Calculated properties

## Pt4Pd in R-3m
WC results
computed energy gap: 0.0 eV